Computed values

formula; space group; system; theory; remark; result; measured
HfPtS2Se2; Imm2; -; DFT (PBE); doubtful; hole mass (harmonic mean over directions) 1.265 m_e; -
MnIrB2P2; P1; -; PET-OMat-S (machine-learned potential); doubtful; volume 11.3 Å³/atom; -
LiAlO2; P41212; +0.8% biaxial strain in the (001) plane; DFT (PBEsol); -; mean electron mass 0.47 m_e; -
cesium strontium chloride (CsSrCl3); P1; -; PBE0@PBE; -; calculated band gap 7.02 eV; -
BaSrTi2O6; Amm2; at 4 GPa; DFT (PBEsol); -; mean electron mass 0.58 m_e; -
ordered SnS1.5Se0.5; Imm2; biaxially strained by +1.5% in the (001) plane, cell otherwise fixed; optB86b-vdW; -; calculated band gap 0.77 eV; -
α-stannous selenide; Pnma; shear strain of +2.4% between the [001] and [100] directions; GW (G0W0 from PBE); doubtful; calculated band gap 0.89 eV; unstrained SnSe (Pnma): band gap = 0.9 eV (approximate)
TiVSiGe; Pmm2; -; DFT (PBE); -; longest distance from Ge to its first shell of neighbours 2.848 Å; -
In6Se7; P21/m; +2.4% biaxial strain in the (001) plane; DFT (r2SCAN); -; "longest distance from In to its first shell of neighbours 3.278 Å; strain normal to the (001) plane -2.369 %"; -
hexagonal close-packed zinc metal; -; -; DFT (PBE); -; "lattice constant a 2.633 Å; lattice constant c 5.115 Å; density 7.072 g/cm³; mean distance to the nearest neighbour 2.633 Å; shortest distance from Zn to its first shell of neighbours 2.633 Å; longest distance from Zn to its first shell of neighbours 2.975 Å"; a = 2.665, c = 4.947 Å (hcp, 298 K), density = 7.133 g/cm³ (at STP)
ordered Ge0.125Si0.875; Amm2; -; LAK; doubtful: it includes the strain energy of another functional's geometry; energy of formation 0.01 eV/atom; -
rock-salt strontium monoselenide; Fm-3m; -; DFT (PBE); -; hole mass (harmonic mean over directions) 0.434 m_e; -
ordered Sn0.25Si0.75C; Pmm2; -; DFT (PBEsol); without LO-TO splitting; top optical phonon 842 cm-1; -
ordered W0.5Mo0.5Te2; -; two-dimensional crystal, both in-plane lattice constants changed by -1.2%; LDA+SOC; -; ionization energy 4.83 eV; -
MnCo3B4O12; R-3; -; PBE+U; -; "lattice constant a 4.615 Å; lattice constant c 28.97 Å"; -
titanium monosilicide (TiSi); Cmmm; input structure: Amm2 (No. 38); DFT (PBE); doubtful: it includes the strain energy of another functional's geometry; energy relative to the Cmmm structure -0.55 meV/atom; -
GeMn4O7; P6_3; -; PBE+U; -; volume 12.1 Å³/atom; -
Ag3BiS3; R3c; -; DFT (r2SCAN); -; "density 6.547 g/cm³; mean distance to the nearest neighbour 2.469 Å; lattice constant a 11.24 Å; lattice constant c 8.748 Å; mean distance from the Bi site to its 3 nearest neighbours 2.595 Å"; -
ordered CdS0.5Te0.5; P3m1; -; DFT (PBE); doubtful: so small a gap may close between the k-points; calculated band gap 0.09 eV; -
In8P7As; Fmm2; -; DFT (PBEsol); -; "lattice constant a 8.350 Å; lattice constant b 16.70 Å; lattice constant c 11.81 Å; density 4.884 g/cm³; mean distance to the nearest neighbour 2.549 Å"; -
CdZn5O6; P3m1; under biaxial strain of -1.5% in the (0001) plane; DFT (PBE); -; volume 12.9 Å³/atom; -
NbP; I41md; +3% biaxial strain in the (110) plane, other dimensions held; DFT (PBE); -; "energy relative to the unstrained cell 37.34 meV/atom; mean in-plane stress, positive in tension 11.88 GPa"; -
YScInN3; P3m1; uniaxial [0001] strain of -2%; PET-OMAD-S (machine-learned potential); -; "energy relative to the unstrained cell 4.577 meV/atom; uniaxial stress, positive in tension -5.616 GPa"; -
Si3Ge2Sn; P3m1; uniaxial [0001] strain of -0.5%; CHGNet 0.3.0 (machine-learned potential); -; "energy relative to the unstrained cell 0.115 meV/atom; uniaxial stress, positive in tension -0.178 GPa"; -